A calcium antisite on the aluminum site (Ca(Al)) in CaAl2 in Fd-3m, No. 227 was studied in r2SCAN + dilute-defect thermodynamics with r2SCAN vibrations (remark: not checked against measurements), where its log10 of the equilibrium defect concentration per lattice site at 400 °C in the stoichiometric crystal equals -12.4, its base-10 logarithm of the equilibrium number of defects per lattice site at 400 °C in off-stoichiometric material with 0.2 at.% excess aluminum equals -19.1 and its base-10 logarithm of the equilibrium number of defects per lattice site at 400 °C in off-stoichiometric material with 0.2 at.% excess calcium equals -2.7.
An aluminum vacancy (V(Al)) in AlPd in P213, No. 198 was studied in r2SCAN + dilute-defect thermodynamics with r2SCAN vibrations (remark: this method missed its lab check on diffusion in compounds), where its log10 of the equilibrium defect concentration per lattice site at 400 °C in the stoichiometric crystal equals -12.8, its base-10 logarithm of the equilibrium number of defects per lattice site at 400 °C in off-stoichiometric material with 0.2 at.% excess aluminum equals -16.9 and its base-10 logarithm of the equilibrium number of defects per lattice site at 400 °C in off-stoichiometric material with 0.2 at.% excess palladium equals -8.7.
Within PBEsol + dilute-defect thermodynamics with r2SCAN vibrations, a native aluminum interstitial (Al(i)) in AlRe2 in I4/mmm, No. 139 (Al-Re dumbbell on Re's site, oriented about ⟨01-1⟩) (remark: not checked against measurements) is found to have a log10 of the equilibrium defect concentration per lattice site at 400 °C in the stoichiometric crystal of -53.6, a base-10 logarithm of the equilibrium number of defects per lattice site at 400 °C in off-stoichiometric material with 0.2 at.% excess aluminum of -48.6 and a base-10 logarithm of the equilibrium number of defects per lattice site at 400 °C in off-stoichiometric material with 0.2 at.% excess rhenium of -58.5.
Within RPBE + dilute-defect thermodynamics with r2SCAN vibrations, a rhodium vacancy (V(Rh)) in RhSi (rhodium monosilicide) in Pnma, No. 62 (remark: the same calculation in r2SCAN missed its lab check on diffusion in compounds) is found to have a log10 of the equilibrium defect concentration per lattice site at 400 °C in the stoichiometric crystal of -14.1, a base-10 logarithm of the equilibrium number of defects per lattice site at 400 °C in off-stoichiometric material with 0.2 at.% excess rhodium of -23.0 and a base-10 logarithm of the equilibrium number of defects per lattice site at 400 °C in off-stoichiometric material with 0.2 at.% excess silicon of -6.3.